Crystal  Symmetry  Case  Theory  Remark  Result
gas-phase addition of SiH₂Cl₂ to RuO₄ to form RuO₃(SiH₂ClO)Cl  -  -  CCSD(T)//ωB97X-D3(BJ)  not checked against measurements  H(TS) − H(separated reactants) at 298 K on the singlet (S = 0) surface 115.7 kJ/mol
tetragonal MoSi₂ (molybdenum silicide)  I4/mmm  Ta-on-Si substitution  RPBE on r2SCAN geometries  not checked against measurements; may not be converged with the cell's size  E_sol(Ta), μ_Ta = E_bulk(Ta), μ_Si = E_bulk(Si) 2.24 eV
SiHN(CH₃)₂ on Si-terminated CoSi₂(111)  -  -  RPBE//rev-vdW-DF2  the same calculation in rev-vdW-DF2 missed its lab check  formation energy (gas-phase reference states: CH₄, NH₃, SiH₄, H₂) 1.66 eV
a-InGaZnO₄ at a low density of 4.75 g/cm³  -  O atom (bonded to 3 In and 1 Ga; to 2 In and 1 Ga without the defect; 3.36 Å from the defect) at an O vacancy (charge 0; the missing O was bonded to 3 In; nearest metals In at 1.9 Å, In at 2.1 Å, In at 2.4 Å, Ga at 3.3 Å and Ga at 3.6 Å)  HSE06 on r2SCAN geometries  such values missed their lab check; a learned potential made the glass  ¹⁷O quadrupolar coupling constant C_Q 3.79 MHz
the gas-phase dissociative ionization e⁻ + LuF2 → LuF⁺ + F + 2 e⁻  -  -  PBE0-D3(BJ)//ωB97X-D3(BJ)  not checked against measurements  thermochemical onset at 0 K 12.84 eV
gas-phase dissociative ionization e⁻ + In(NMe2)2 → In(NMe2) + NMe2⁺ + 2 e⁻  -  -  PBE0-D3(BJ)//ωB97X-D3(BJ)  not checked against measurements; a ground state's spin is unsure; the ion is taken intact, though it has a lower isomer  thermochemical onset at 0 K 9.28 eV
rhombohedral YOF  R-3m  Gd on Y's site  r2SCAN with HSE06 band edges  the carriers may be the host's own; a charge may not be stable; a further charge may be stable  lowest stable defect charge state -2 e
gas-phase reaction SnMe3(OH) → SnMe3 + OH  -  -  CCSD(T)//PBE0-D3(BJ)  not checked against measurements  bond dissociation enthalpy at 298 K 402.1 kJ/mol
bare Si(100) slab with p(2×2) dimer buckling  -  surface Si atom (bonded to 3 Si, and to In of the adsorbate; 0.4 Å below the adsorbate-free surface's top heavy atom; one of 2 alike) beside reacted InCl3 (split into In (on Si) and 3 × Cl (on Si)), θ = 0.85 nm⁻²  r2SCAN on r2SCAN+rVV10 geometries  other products may be lower  ground-state Bader charge of Si -0.19 e; Si Bader charge (core-hole state, incl. hole charge) -1.22 e
bare TiN(100)  -  reaction [C2H5O]* + Mo(PhEt)2 → [C2H5O]Mo(PhEt)* + PhEt (Mo(PhEt)2 = bis(ethylbenzene)molybdenum) at a full inhibitor layer of ethanol (bound by EtOH → C2H5O* + ½ H2; 6.7 per nm²), less one molecule per cell,, 1.78 nm² cell, gas at 10 Pa  transition-state theory on rev-vdW-DF2//r2SCAN+rVV10  not checked against measurements; an unconfirmed saddle; the separated products may be too high; with estimated vibrations  log10 of the net rate per site in s⁻¹ at 150 °C, ignoring competing reactions -24.6; log10 of the net rate per site in s⁻¹ at 250 °C, ignoring competing reactions -20.3; log10 of the net rate per site in s⁻¹ at 350 °C, ignoring competing reactions -17.3
cubic BAs  -  interstitial Ni  DD-RSH-CAM  a lower state may be missing; less sure for a partly filled d or f shell; this method missed its lab check  transition level ε(0/+) measured from the VBM 1.24 eV; transition level ε(0/+) measured down from the CBM 0.55 eV
amorphous SiO₂ with 4.1×10¹⁴ OH/cm²  -  tricarbonyl(1,3-cyclohexadiene)ruthenium adsorbed on a full inhibitor layer of (dimethylamino)trimethylsilane (bound by SiMe3(NMe2) + H* → SiC3H9* + C2H7N; 2.8 per nm²), less one molecule per cell,, lateral cell area: 1.45 nm²  transition-state theory on rev-vdW-DF2//r2SCAN+rVV10  not checked against measurements; one patch of a glass that a learned potential made; the slab has a lower form; with estimated vibrations  lg(k_des/s⁻¹), molecular desorption, T = 150 °C 12.5
the reaction CH3CH* → CH3* + CH* on Ni(111)  -  -  RPBE//rev-vdW-DF2  -  activation energy from the adsorbed reactant 1.02 eV
beta-Ga2O3  C2/m  Ge on Ga's site next to a vacancy of Ga, charge -1, spin 1/2, on the Ga site with 4 O at a mean 1.84 Å and the Ga site with 4 O at a mean 1.84 Å, about Cs symmetry, nucleus: Ga with 4 O at 1.83 to 1.87 Å, 4.14 Å from the atom with the most spin, mean of 2 alike  r2SCAN on HSE06 geometries  this charge is never the stable one; the sign means little, as η is near 1  ⁶⁹Ga quadrupole coupling constant 15.7 MHz
wurtzite GaN  P63mc  Sb on N's site, in its lowest form at each charge  DFT-HSE06  the spin is unsure; it may have changed its form; not checked against measurements  ΔE_form (+2% biaxial strain, (001) plane, q = +2, EF at VBM) -794 meV
cubic Rh  Fm3̄m  Ge–vacancy pair, at the global minimum of its migration energy profile  RPBE  the same calculation in PBEsol missed its lab check  lowest principal elastic dipole moment (positive sign: defect expands the lattice) -6.8 eV; intermediate eigenvalue of the elastic dipole tensor (positive for lattice expansion) -6.4 eV; largest eigenvalue of the defect force-dipole tensor (positive when the defect expands the lattice) -6.2 eV
In₂O₃ (amorphous)  -  In atom (bonded to 6 O; 3.54 Å from the defect) at interstitial H (charge +1; as a hydroxyl; nearest metals In at 2.6 Å, In at 2.6 Å, In at 2.6 Å, In at 3.1 Å and In at 3.5 Å)  DFT-r2SCAN  such values missed their lab check, which had only other elements; a learned potential made the glass  ¹¹⁵In quadrupole coupling C_Q (eQV_zz/h) 136 MHz; quadrupole asymmetry parameter η 0.58
gas-phase reaction Al(CH3CH(CH2)CH3)2(dmap) → AlH(CH3CH(CH2)CH3)(dmap) + CH3C(CH2)CH3  -  dmap: 1-dimethylamino-2-propoxide  ωB97M-V//PBE0-D3(BJ)  this method missed its lab check on main-group barriers  activation enthalpy at 298 K (one step) 171.7 kJ/mol
elementary step NH₃* + F* → NH₂* + HF* on W(110)  -  -  optB88-vdW//rev-vdW-DF2  not checked against measurements  reaction energy relative to isolated adsorbed species, without coadsorbate interactions 0.80 eV
baddeleyite-type HfO₂  -  interstitial Ag, μ_tot(q = +3) = 0 μB, μ_tot(q = +2) = 1 μB  DFT-r2SCAN  such values missed their lab check  free-to-bound emission linewidth at 0 K (electron capture in charge state +3) 0.57 eV
reaction AlCpI* → AlI* + (Cp)* on Al/Ni-terminated NiAl(110)  -  -  harmonic transition-state theory on r2SCAN+rVV10//rev-vdW-DF2  the same calculation in rev-vdW-DF2 missed its lab check on barriers; the saddle has no imaginary mode on a rigid slab  log10 of the forward rate coefficient in s⁻¹ at 200 °C 6.4; log10 of the forward rate coefficient in s⁻¹ at 300 °C 7.3; log10 of the forward rate coefficient in s⁻¹ at 400 °C 7.9; log10 of the reverse rate coefficient in s⁻¹ per surface site at 300 °C, for unit coverages of the reacting species 8.1
diamond (C)  -  substitutional Co atom, net charge +1 per defect, number density 1 x 10^20/cm^3, scattering by free charge carriers excluded  r2SCAN + T-matrix and Boltzmann transport  this method missed its lab check on dopants that give free carriers  lattice thermal conductivity reduction at 300 K 73 %; excess thermal resistivity at 300 K 1.2 m K/kW
amorphous Al₂O₃ with 7.2×10¹⁴ OH/cm²  -  WCl5 adsorbed on a full inhibitor layer of bis(dimethylamino)dimethylsilane (bound by SiMe2(NMe2)2 + H* → SiC4H12N* + C2H7N; 1.8 per nm²), less one molecule per cell,, A = 1.11 nm², P = 10 Pa  transition-state theory on optB88-vdW//r2SCAN+rVV10  not checked against measurements; one patch of a glass that a learned potential made; the slab has a lower form; with estimated vibrations  common logarithm of the fraction of sites occupied by the intact molecule at equilibrium at 400 °C, disregarding reactions -1.0
perovskite CaZrO3  -  (001) film at -1% biaxial strain, space group P21/m, pseudocubic axes a ≤ b, single domain at 0 K and fixed strain  DFT-PBEsol  not checked against measurements  secant permittivity along the film normal between ±1 MV/cm 35.2; induced polarization along the film normal at E = 1 MV/cm 3.03 μC cm⁻²; energy-storage density W at 1 MV/cm normal to the film 1.49 J/cm³